When the (001) surface of Ta3Ru5B2 (P4/mbm) (slab: large) is calculated with the study of adsorption in BEEF-vdW (on RPBE's structures), the spread of the adsorption energy of CO over BEEF-vdW's ensemble is 0.20 eV.
When a (100)-oriented ZrPd$_6$Zn surface (P4/mmm) is calculated with the study of adsorption in BEEF-vdW (on RPBE's structures), the spread of the adsorption energy of CO over BEEF-vdW's ensemble is 0.14 eV.
We ran the study of adsorption in BEEF-vdW (on RPBE's structures) on a (110)-oriented half-Heusler TiPdSn surface (slab: large) and found that its spread of the adsorption energy of CO over BEEF-vdW's ensemble is 0.17 eV.
We ran the study of adsorption in BEEF-vdW (on RPBE's structures) on a (131)-oriented Zr$_6$C$_5$O surface (C2/m) and found that its spread of the adsorption energy of CO over BEEF-vdW's ensemble is 0.31 eV.
We ran the study of adsorption in BEEF-vdW (on RPBE's structures) on a (110)-oriented Ti$_2$MoCu surface (Fm$\bar{3}$m) (slab: large) and found that its spread of the adsorption energy of CO over BEEF-vdW's ensemble is 0.20 eV.
We ran the study of adsorption in BEEF-vdW (on RPBE's structures) on a (010)-oriented Ti$_5$Si$_4$ surface (Pnma) and found that its spread of the adsorption energy of CO over BEEF-vdW's ensemble is 0.20 eV.
We ran the study of adsorption in BEEF-vdW (on RPBE's structures) on a (001)-oriented W$_4$B$_3$ surface (C2/m) and found that its spread of the adsorption energy of CO over BEEF-vdW's ensemble is 0.12 eV.
When a (111)-oriented Sc$_5$ZrN$_6$ surface (C2/m) is calculated with the study of adsorption in BEEF-vdW (on RPBE's structures), the spread of the adsorption energy of CO over BEEF-vdW's ensemble is 0.17 eV.